First-principles data

DD-PBE0 on HSE06 geometries gives a Ni_B center in cubic BN (charge 0, spin 3/2, about Td symmetry, nucleus: B with 4 N at 1.56 Å, 3.61 Å from the atom with the most spin, mean of 6 alike) an isotropic ¹¹B hyperfine coupling a of -0.14 MHz, an axial ¹¹B hyperfine coupling b (A∥ = a + 2b) of 0.48 MHz, a quadrupole coupling eQVzz/h of ¹¹B of -0.04 MHz and a net spin on the atom (in its Voronoi cell) of 0.000 electrons.
r2SCAN on HSE06 geometries gives B on Si's site next to a vacancy of O in HfSiO4 (I41/amd) (charge 0, spin 1/2, about Cs symmetry, nucleus: B with 3 O at 1.39 Å, part of the defect, 4.13 Å from the atom with the most spin) (remark: in a test radical the isotropic part was over 25% off the all-electron value) an isotropic ¹¹B hyperfine coupling a of -0.51 MHz and an axial ¹¹B hyperfine coupling b (A∥ = a + 2b) of 1.18 MHz.